First-principles data

clean (010) facet of β-Ga2O3, ligand transfer O* + SiF4 → O-SiF3* + F*, which hands F to a top Ga atom (originally bonded to 3 O), 1.37 nm² surface cell / HSE06-D3(BJ)//r2SCAN+rVV10 (remark: not checked against measurements; the surface is metastable, as it has a lower form) / adsorption energy before reaction (negative if bound) -2.00 eV / reaction energy (from the separated reactants to the product) -2.11 eV / reaction energy (from the separated reactants to the product, at the best site found) -2.60 eV
(211)-oriented CuAl2 surface (space group I4/mcm, #140), outer planes as cut: Al/Cu/Cu/Al at depths of 0.0/0.2/1.4/1.6 Å, axes: 6.0 × 6.0 × 4.9 Å / RPBE//rev-vdW-DF2 (remark: not checked against measurements; the surface reconstructs far from this termination) / surface energy (at mid-range chemical potentials) 1.42 J/m²
the reaction RuH2(PF3)2* → RuH(PF3)2* + H* on Ru/Si-terminated CsCl-type RuSi(110) / optB88-vdW//rev-vdW-DF2 (remark: the same calculation in rev-vdW-DF2 missed its lab check) / activation barrier from the adsorbed reactant 0.36 eV
reaction Ir(acac)(CO)2* → Ir(CO)2* + acac* on Ir(111) precovered with 2.5 acac per nm², 1.61 nm² cell, acac: acetylacetonate / r2SCAN+rVV10//rev-vdW-DF2 (remark: the same calculation in rev-vdW-DF2 missed its lab check on clean surfaces' barriers; DFT didn't follow the whole path) / activation barrier from the adsorbed reactant 1.09 eV / energy of the transition state relative to the gas-phase reactant -0.99 eV / energy of the transition state less that on the clean surface, both relative to the gas 1.40 eV
amorphous InGaZnO4 with a low mass density of 5.24 g cm⁻³, O atom (bonded to 1 In, 1 Ga and 1 Zn; 3.35 Å from the defect) at interstitial H (charge -1; as H on metal; nearest metals Zn at 1.7 Å, Zn at 1.8 Å, Zn at 2.9 Å, In at 3.0 Å and Ga at 3.6 Å) / r²SCAN (remark: such values missed their lab check; a learned potential made the glass; usually not the lowest form at this charge; includes a lasting rearrangement of the glass) / quadrupole coupling C_Q of ¹⁷O 5.03 MHz / field-gradient asymmetry η 0.71
a-ZrO2/a-SiO2 interface with a nearby oxygen vacancy, distance to interface 1 = 5.6 Å, in a-ZrO2, Zr coordination number 3 / HSE (remark: one site in one model; the glass itself may hold the carrier; this method missed its lab check) / transition level above valence band of amorphous ZrO2 (+1/0) 4.46 eV / transition level below conduction band of amorphous ZrO2 (+1/0) 0.60 eV / transition level above valence band of amorphous SiO2 (+1/0) 5.15 eV / transition level below conduction band of amorphous SiO2 (+1/0) 2.33 eV
Sc-doped monoclinic Hf0.5Zr0.5O2 (P21/c) with Sc on 12.5% of cation sites and charge-compensating vacancies on 3.12% of O sites, film constrained in plane to the (111) net of the polar phase, biaxially strained by +2%, own lowest-energy orientation, alloy modeled by one Hf14Zr14Sc4O62 SQS / r2SCAN+rVV10 (remark: not checked against measurements) / shortest edge of the pseudocubic cell 4.973 Å / middle edge of the pseudocubic cell 5.111 Å / longest edge of the pseudocubic cell 5.313 Å
Cu2O(100) with 5.6 bridging OH per nm² (a model of copper's native oxide) versus methylated amorphous SiO2 (a model of SiOCH), with 2.8 Si-CH3 and 1.4 OH per nm², initial uptake of bis(ethylcyclopentadienyl)ruthenium after the inhibitor acetic acid (100 Pa; a full layer wherever it stays), precursor at 10 Pa / transition-state theory on rev-vdW-DF2//r2SCAN+rVV10 (no better than guessing on published processes) (remark: this method missed its lab check on sticking probabilities; first steps on ideal surfaces, not a film's selectivity; one patch of a glass that a learned potential made; the limits are for a further step that takes 1 s or no time; the slab may have a lower form; this approach missed its lab check on selectivity; uptake on oxidised Cu is rough) / lower limit of log10 of the uptake rate on oxidised Cu over that on SiOCH (150 °C) -10.8 / lower limit of log10 of the uptake rate on oxidised Cu over that on SiOCH (250 °C) -12.2 / lower limit of log10 of the uptake rate on oxidised Cu over that on SiOCH (350 °C) -13.1 / upper limit of log10 of the uptake rate on oxidised Cu over that on SiOCH (150 °C) -5.2 / upper limit of log10 of the uptake rate on oxidised Cu over that on SiOCH (250 °C) -5.1 / upper limit of log10 of the uptake rate on oxidised Cu over that on SiOCH (350 °C) -4.9
Te-substituted GaAs (F-43m, 3.7% Te occupancy on the As site, 8.1×10²⁰ cm⁻³), periodic neutral impurities, r2SCAN lattice of the undoped host, spin-orbit coupling neglected / HSE06 on r2SCAN geometries (remark: not checked against measurements) / Fermi level above the conduction band edge (undoped host with as many electrons in rigid bands) 0.765 eV / density of states at the Fermi level (undoped host with as many electrons in rigid bands) 5.6e+21 per eV per cm³
gas-phase reaction Ti(NMe2)4(NH3) → Ti(NMe2)4 + NH3 / PBE0-D3(BJ) (remark: a ligand is only loosely held) / Ti-N distance to the leaving ligand in the reactant 3.786 Å / total Wiberg-Mayer bond order to the leaving ligand 0.00 / Bader charge on the leaving ligand in the reactant -0.01 e / electronic dissociation energy to unrelaxed fragments 23 kJ/mol
Ge(110) with a single hydrogen atom chemisorbed on each first-layer germanium atom, etch step (*Ge)(*GeH)2GeH + HBr(g) → (*Ge)(*GeH)GeHBr + *GeH2 (HBr breaking the Ge-Ge chain bond), 1.36 nm² surface cell / HSE06-D3(BJ)//r2SCAN+rVV10 with a ωB97M-V cluster correction (remark: r2SCAN+rVV10 missed its lab check on barriers) / activation barrier (from the adsorbed state) 1.91 eV / transition-state energy (relative to the separated reactants) 1.76 eV / reverse barrier 1.58 eV / overall barrier (largest rise from any state to a later one) 1.91 eV
Si(100)-(2×1) surface made up of H–Si–Si–OH dimers with all OH groups on one side of the row, band of the wag of CH2 bonded to C and N (mixed with the umbrella of CH3 bonded to C; 3 modes per cell) at the reacting site after the step O-H* + Hf(NEtMe)4 → O-Hf(NEtMe)3* + HNEtMe, cell area 1.2 nm² / r2SCAN+rVV10 (remark: the product may have lower forms) / harmonic wavenumber of the band's lowest mode 1367 cm-1 / harmonic wavenumber of the band's highest mode 1374 cm-1